Computed values

compound	system	functional	remark	result
(2×1)-reconstructed Si(100) surface with one Si–NH2 and one Si–H per dimer, all Si–NH2 on the same side of the row	Cl atom (bonded to 3 F, and to N of the surface) of intact adsorbed ClF3, surface coverage 0.85 nm⁻²	r2SCAN ΔSCF on r2SCAN+rVV10 geometries	at best metastable, as a reacted form is lower; less sure, as electrons probably drifted into a level that the hole pulls down	BE(Cl 2p3/2) relative to E_vac of the surface prior to adsorption (single-line experimental calibration) 206.95 eV
bare Si0.5Ge0.5(100), with buckled dimers (p(2×2))	Cl atom (bonded to Ta, and to Si of the surface) of intact adsorbed TaCl5, coverage 0.82 per nm²	r2SCAN ΔSCF on r2SCAN+rVV10 geometries	its lab check passed, but had no case like this; one random arrangement of the alloy; partly dissociated, with a bond stretched by over 18%	BE(Cl 2p3/2) relative to E_vac of the surface prior to adsorption (single-line experimental calibration) 204.26 eV
clean Ta(110)	Cl atom (in BCl2; bonded to B) of the adsorbed product of the step BCl3 → BCl2* + Cl*, surface coverage 0.81 nm⁻²	RPBE ΔSCF on r2SCAN+rVV10 geometries	its lab check passed, but had no case like this; the product may have lower forms	EB(Cl 2p3/2) (EF = 0, calibrated to one experimental line) 199.11 eV
HfO2 (amorphous, 6.7 surface OH per nm²)	Cl atom (in Cl3Zr; bonded to Zr, and to Hf of the surface) of the adsorbed product of the step O-H* + ZrCl4 → O-ZrCl3* + HCl, surface coverage 0.84 nm⁻²	HSE06 ΔSCF on r2SCAN+rVV10 geometries	its lab check passed, but had no case like this; one small patch, and a learned potential made the glass; the product may have lower forms	BE(Cl 2p3/2) relative to E_vac of the surface prior to adsorption (single-line experimental calibration) 203.20 eV
bare Ir(111)	Cl atom (bonded to W, and to Ir of the surface; Cl-W 2.55 Å, Cl-surface Ir 2.40 Å; one of 2 alike) of intact adsorbed WCl5, coverage 0.98 per nm²	r2SCAN ΔSCF on r2SCAN+rVV10 geometries	its lab check passed, but had no case like this	EB(Cl 2p3/2) (EF = 0, calibrated to one experimental line) 198.08 eV
(2×1)-reconstructed Ge(100) surface with one Ge–OH and one Ge–H per dimer, all Ge–OH on the same side of the row	Cl atom (in AlCl2; bonded to Al; one of 2 alike) of the adsorbed product of the step O-H* + AlCl3 → O-AlCl2* + HCl, surface coverage 0.78 nm⁻²	PBEsol ΔSCF on r2SCAN+rVV10 geometries	its lab check passed, but had no case like this; the product may have lower forms	BE(Cl 2p3/2) relative to E_vac of the surface prior to adsorption (single-line experimental calibration) 203.69 eV
La-doped HfO2/SiO2 gate stack on Si(001)	added Cl atom (bonded to 1 Si at 2.04 Å; 1.3 Å into the amorphous SiO2 from the Si/SiO2 interface at the channel's lower face) at a Si dangling bond (backed by two Si and one O) with added Cl (charge 0; 0.4 Å into the amorphous SiO2 from the Si/SiO2 interface at the channel's lower face) in a stack	PBEsol ΔSCF on HSE06 geometries	atoms' shifts narrowly missed their lab check; one small model of the interface	Cl 2p3/2 peak position in binding energy (zero at the Si VBM, one-point experimental calibration) 198.95 eV
fluorinated w-ZnO(10-10), 11.9 F nm⁻²	Cl atom (bonded to 3 Zn of the surface) of reacted TiCl4 (split into Cl3Ti (on F, O and Zn) and Cl (on Zn)), surface coverage 0.75 nm⁻²	r2SCAN ΔSCF on r2SCAN+rVV10 geometries	its lab check passed, but had no case like this; the surface is metastable, as it has a lower form; other products may be lower	BE(Cl 2p3/2) relative to E_vac of the surface prior to adsorption (single-line experimental calibration) 206.01 eV
clean Cu(111)	Cl atom (bonded to 3 Cu of the surface) of the adsorbed product of the step TaCl5 → TaCl4* + Cl*, surface coverage 1.14 nm⁻²	RPBE ΔSCF on r2SCAN+rVV10 geometries	its lab check passed, but had no case like this; the product may have lower forms	EB(Cl 2p3/2) (EF = 0, calibrated to one experimental line) 198.35 eV
clean W(110)	Cl atom (bonded to Zr, and to W of the surface; one of 3 alike) of intact adsorbed ZrCl4, surface coverage 0.88 nm⁻²	PBEsol ΔSCF on r2SCAN+rVV10 geometries	its lab check passed, but had no case like this; partly dissociated, with a bond stretched by over 18%	EB(Cl 2p3/2) (EF = 0, calibrated to one experimental line) 198.98 eV
clean GaN(10-10) surface	Cl atom (bonded to Si; Cl-Si 2.09 Å; one of 2 alike) of intact adsorbed Si2Cl6, surface coverage 1.01 nm⁻²	HSE06 ΔSCF on r2SCAN+rVV10 geometries	its lab check passed, but had no case like this; partly dissociated, with a bond stretched by over 18%; at best metastable, as a reacted form is lower	BE(Cl 2p3/2) relative to E_vac of the surface prior to adsorption (single-line experimental calibration) 204.56 eV
hydroxylated (1-102) surface of α-Al2O3 with OH coverages of 4.1 nm⁻² (terminal) and 4.1 nm⁻² (bridging)	Cl atom (bonded to Al of the surface; accepting 2 H bonds from O) of reacted SiMe3Cl (split into C3H9Si (on O) and Cl (on Al)), surface coverage 0.82 nm⁻²	PBEsol ΔSCF on r2SCAN+rVV10 geometries	its lab check passed, but had no case like this; other products may be lower	BE(Cl 2p3/2) relative to E_vac of the surface prior to adsorption (single-line experimental calibration) 203.65 eV
bare Pt(111)	Cl atom (in Cl3Ti; bonded to Ti, and to Pt of the surface; one of 2 alike) of the adsorbed product of the step TiCl4 → TiCl3* + Cl*, coverage 0.94 per nm²	RPBE ΔSCF on r2SCAN+rVV10 geometries	its lab check passed, but had no case like this; the program warned about the relaxation's electronic state; the product may have lower forms	EB(Cl 2p3/2) (EF = 0, calibrated to one experimental line) 198.21 eV
clean Co(0001)	Cl atom (bonded to 3 Co of the surface) of the adsorbed product of the step TiCl4 → TiCl3* + Cl*, surface coverage 1.19 nm⁻²	PBEsol ΔSCF on r2SCAN+rVV10 geometries	its lab check passed, but had no case like this; the product may have lower forms	EB(Cl 2p3/2) (EF = 0, calibrated to one experimental line) 198.70 eV
hydroxylated (-111) face of monoclinic-phase ZrO2 bearing 4.5 bridging OH groups per square nanometer	Cl atom (bonded to Mo; one of 2 alike) of intact adsorbed MoOCl4, surface coverage 0.75 nm⁻²	PBEsol ΔSCF on r2SCAN+rVV10 geometries	its lab check passed, but had no case like this; a bond of the surface opens	BE(Cl 2p3/2) relative to E_vac of the surface prior to adsorption (single-line experimental calibration) 202.93 eV
MgO(111) after surface hydroxylation, with 13.1 OH/nm² in bridging positions	Cl atom (bonded to Si; accepting 2 H bonds from O; Cl-Si 2.39 Å) of intact adsorbed SiH2Cl2, surface coverage 1.09 nm⁻²	PBEsol ΔSCF on r2SCAN+rVV10 geometries	its lab check passed, but had no case like this; at best metastable, as a reacted form is lower; a bond of the surface opens	BE(Cl 2p3/2) relative to E_vac of the surface prior to adsorption (single-line experimental calibration) 201.15 eV